First-principles data

[r2SCAN+rVV10] Hg2TeI [#15]: energy of formation = -0.20 eV per atom
[r2SCAN+rVV10] rubidium molybdenum bromide RbMo2Br7 [#5]: energy of formation = -0.99 eV per atom
[r2SCAN+rVV10] ScO(OH) [#36]: energy of formation = -2.85 eV per atom [measured: ScO(OH) (orthorhombic): formation enthalpy -1093.3 kJ/mol (298 K)]
[r2SCAN+rVV10] sodium indium iodide NaInI4 [#13]: energy of formation = -0.84 eV per atom
[PBE] La2Si2O7 [#12]: energy of formation = -3.16 eV per atom
[r2SCAN+U] TlMnCl3 [Pnma]: energy of formation = -1.48 eV per atom
[PBE] RbAgS [Cmcm]: energy of formation = -0.71 eV per atom
[r²SCAN] Y4Zr3O12 [R3]: energy of formation = -3.81 eV per atom
[r²SCAN] rubidium copper fluoride RbCu2F7 [#65]: energy of formation = -1.98 eV per atom
[r²SCAN] strontium calcium antimonide SrCaSb [#139], NM calculation: energy of formation = -1.12 eV per atom
[r²SCAN] Sc-Cr-Tc-Ru compound ScCrTcRu [#216]: energy of formation = -0.06 eV per atom
[PBE] cesium barium niobium selenide CsBaNbSe4 [#11]: energy of formation = -1.35 eV per atom
[r²SCAN] HfZrZn6 [Fm-3m]: energy of formation = -0.25 eV per atom
[optB86b-vdW] BPN2F2 [#113]: energy of formation = -1.45 eV per atom
[r²SCAN] lithium iron sulfide Li2Fe5S8 [#1]: energy of formation = -0.73 eV per atom
[r²SCAN] CoO2H [#166], NM calculation: energy of formation = -1.24 eV per atom
[r²SCAN] ThMnB4 [Pbam]: energy of formation = -0.56 eV per atom
[r2SCAN+rVV10] Rb2Eu2Po2O [#139]: energy of formation = -1.78 eV per atom
[PBE] C15 LaNi2: energy of formation = -0.31 eV per atom [measured: LaNi2 (phase not stated): formation enthalpy -59.9 kJ/mol]
[r²SCAN] Co2SiP [#31]: energy of formation = -0.51 eV per atom
[r2SCAN+rVV10] NaZnB2O4F [P21]: energy of formation = -2.37 eV per atom
[r2SCAN+U+rVV10] CrTi3O6 [Ia-3]: energy of formation = -2.97 eV per atom
[HSE06] barium thulium sulfide Ba3Tm2S6 [#63]: energy of formation = -2.25 eV per atom
[r2SCAN+U] FeRhSbO6 [#102]: energy of formation = -1.44 eV per atom